Simulation summary

tetragonal HfH2, ε_biax = +0.8% in the (001) plane / PBE / near-Fermi-level density of states (DOS, window half-width ≈ 0.2 eV) 0.156 states/eV per atom / mean magnitude of the group velocity on the Fermi surface 5.328 10⁵ m/s
hcp Cd / LDA / near-Fermi-level density of states (DOS, window half-width ≈ 0.2 eV) 0.235 states/eV per atom
tetragonal LiAlSi (P4/nmm) / r2SCAN / near-Fermi-level density of states (DOS, window half-width ≈ 0.2 eV) 0.089 states/eV per atom
AlB2-type TiB2 (P6/mmm) / PBE / near-Fermi-level density of states (DOS, window half-width ≈ 0.2 eV) 0.130 states/eV per atom
cubic ScSe (Fm-3m), fixed YSe cell / LDA (VWN) / near-Fermi-level density of states (DOS, window half-width ≈ 0.2 eV) 0.772 states/eV per atom / mean magnitude of the group velocity on the Fermi surface 5.451 10⁵ m/s
cubic ZrIr3 (Pm-3m), fixed TiIr3 cell / vdW-DF2 / near-Fermi-level density of states (DOS, window half-width ≈ 0.2 eV) 0.719 states/eV per atom / mean magnitude of the group velocity on the Fermi surface 5.130 10⁵ m/s / arithmetic mean of the Voigt and Reuss shear moduli 159.5 GPa / E_Hill 409.9 GPa / elastic tensor component C11 454.4 GPa / elastic tensor component C12 249.3 GPa
rock-salt ScAs (Fm-3m), +2% biaxial strain in (001), no Poisson relaxation / r2SCAN / near-Fermi-level density of states (DOS, window half-width ≈ 0.2 eV) 0.106 states/eV per atom / direction-averaged Drude plasma frequency 2.357 eV / in-plane Drude plasma frequency 2.317 eV / unscreened plasma frequency along c 2.433 eV / (ρλ)_avg over directions 60.04 10⁻¹⁶ Ω m² / basal-plane ρλ 61.72 10⁻¹⁶ Ω m²
LaCo2B2 (I4/mmm) / r2SCAN / near-Fermi-level density of states (DOS, window half-width ≈ 0.2 eV) 0.402 states/eV per atom / direction-averaged Drude plasma frequency 3.811 eV / in-plane Drude plasma frequency 3.588 eV / unscreened plasma frequency along c 4.221 eV / (ρλ)_avg over directions 14.78 10⁻¹⁶ Ω m² / basal-plane ρλ 16.43 10⁻¹⁶ Ω m²
tetragonal AgAlSi (P4/nmm) / r2SCAN / near-Fermi-level density of states (DOS, window half-width ≈ 0.2 eV) 0.219 states/eV per atom / direction-averaged Drude plasma frequency 4.500 eV / in-plane Drude plasma frequency 4.959 eV / (ρλ)_avg over directions 19.93 10⁻¹⁶ Ω m² / basal-plane ρλ 16.41 10⁻¹⁶ Ω m² / ρλ along the c-axis 34.89 10⁻¹⁶ Ω m²
rhombohedral Mg3S2 (R32) / PBEsol / near-Fermi-level density of states (DOS, window half-width ≈ 0.2 eV) 0.438 states/eV per atom
TaVC2 (R3m) / PBE / near-Fermi-level density of states (DOS, window half-width ≈ 0.2 eV) 0.546 states/eV per atom / mean magnitude of the group velocity on the Fermi surface 3.414 10⁵ m/s / direction-averaged Drude plasma frequency 4.197 eV / in-plane Drude plasma frequency 4.396 eV / unscreened plasma frequency along c 3.768 eV / (ρλ)_avg over directions 11.15 10⁻¹⁶ Ω m²
tetragonal VZr2N3 (I4/mmm), fixed HfZr2N3 cell / LDA / near-Fermi-level density of states (DOS, window half-width ≈ 0.2 eV) 0.589 states/eV per atom / spin polarization around the Fermi energy 29.67 % / maximum spin magnetic moment on a single atom 0.757 Bohr magnetons
trigonal PbGaSnH (P3m1) / PBEsol (remark: doubtful) / near-Fermi-level density of states (DOS, window half-width ≈ 0.2 eV) 0.166 states/eV per atom
cubic TiCu2Ga (Fm-3m) / LDA / near-Fermi-level density of states (DOS, window half-width ≈ 0.2 eV) 0.396 states/eV per atom / mean magnitude of the group velocity on the Fermi surface 5.211 10⁵ m/s / arithmetic mean of the Voigt and Reuss shear moduli 54.02 GPa / E_Hill 146.3 GPa / elastic tensor component C11 192.2 GPa / elastic tensor component C12 155.2 GPa
tetragonal YC2 (I4/mmm), -1% [001] uniaxial strain / r2SCAN / near-Fermi-level density of states (DOS, window half-width ≈ 0.2 eV) 0.241 states/eV per atom / mean magnitude of the group velocity on the Fermi surface 9.725 10⁵ m/s / direction-averaged Drude plasma frequency 7.007 eV / in-plane Drude plasma frequency 6.426 eV / unscreened plasma frequency along c 8.043 eV / (ρλ)_avg over directions 10.62 10⁻¹⁶ Ω m²
tetragonal NbCo2Cu (P4/mmm), fixed NbCo2Al cell / PBE / near-Fermi-level density of states (DOS, window half-width ≈ 0.2 eV) 1.434 states/eV per atom / mean magnitude of the group velocity on the Fermi surface 2.655 10⁵ m/s
γ-TiAl (P4/mmm), -1.6% uniaxial strain along [110] / PBE / near-Fermi-level density of states (DOS, window half-width ≈ 0.2 eV) 0.902 states/eV per atom / mean magnitude of the group velocity on the Fermi surface 3.710 10⁵ m/s
rock-salt YAs / PBEsol / near-Fermi-level density of states (DOS, window half-width ≈ 0.2 eV) 0.117 states/eV per atom / arithmetic mean of the Voigt and Reuss shear moduli 54.15 GPa / E_Hill 133.4 GPa / elastic tensor component C11 200.2 GPa / elastic tensor component C12 24.15 GPa / elastic tensor component C44 38.68 GPa
HfZr3C4 (P4/mmm) / PBE / near-Fermi-level density of states (DOS, window half-width ≈ 0.2 eV) 0.144 states/eV per atom
cubic CdAu5 (F-43m) / r2SCAN / near-Fermi-level density of states (DOS, window half-width ≈ 0.2 eV) 0.227 states/eV per atom
L12 AuCu3 (Pm-3m) / PBE / near-Fermi-level density of states (DOS, window half-width ≈ 0.2 eV) 0.314 states/eV per atom / mean magnitude of the group velocity on the Fermi surface 8.470 10⁵ m/s
tetragonal SnGe4C (I-4m2) / LAK / near-Fermi-level density of states (DOS, window half-width ≈ 0.2 eV) 0.122 states/eV per atom
Hf (Im-3m) / PBEsol / near-Fermi-level density of states (DOS, window half-width ≈ 0.2 eV) 1.758 states/eV per atom / mean magnitude of the group velocity on the Fermi surface 4.167 10⁵ m/s / energy relative to hcp 170.6 meV/atom
B2 ScPt / PBE / near-Fermi-level density of states (DOS, window half-width ≈ 0.2 eV) 0.607 states/eV per atom / mean magnitude of the group velocity on the Fermi surface 7.258 10⁵ m/s